Computed values

With transition-state theory on r2SCAN+rVV10, we obtain for the reaction Ru(chd)(CO)3 → Ru(chd)(CO)2* + CO* (Ru(chd)(CO)3 = tricarbonyl(1,3-cyclohexadiene)ruthenium) at a full inhibitor layer of acetylacetone (enol) (bound by Hacac → C5H7O2* + ½ H2; 2.7 per nm²) on bare Cu(111) (1.48 nm² cell, gas at 10 Pa) (remark: not checked against measurements; an unconfirmed saddle; the inhibitors move aside, over an unknown barrier; with estimated vibrations) a log₁₀ of the net reaction rate per surface site (s⁻¹) at 150 °C, side reactions ignored of -5.0, a log₁₀ of the net reaction rate per surface site (s⁻¹) at 250 °C, side reactions ignored of -4.4 and a log₁₀ of the net reaction rate per surface site (s⁻¹) at 350 °C, side reactions ignored of -4.4.
With transition-state theory on r2SCAN+rVV10, we obtain for the reaction Mo(CO)2(NO)* + H2 → MoH(CO)2(NO)* + H* (with that H on an atom that held the fragment) on methylated amorphous SiO2 (a model of SiOCH), with 2.8 Si-CH3 and 1.4 OH per nm², carrying the product of O-H* + Mo(MeCp)(CO)2(NO) → O-Mo(CO)2(NO)* + MeCpH (1.45 nm² cell, gas at 10 Pa) (remark: not checked against measurements; one patch of a glass that a learned potential made; the product can fall back, so it assumes a further step that takes 1 s; the slab may have a lower form; with estimated vibrations) a log₁₀ of the net reaction rate per surface site (s⁻¹) at 150 °C, side reactions ignored of -20.2, a log₁₀ of the net reaction rate per surface site (s⁻¹) at 250 °C, side reactions ignored of -18.5, a log₁₀ of the net reaction rate per surface site (s⁻¹) at 350 °C, side reactions ignored of -17.4 and a log₁₀ of the net reaction rate per surface site (s⁻¹) at 450 °C, side reactions ignored of -16.6.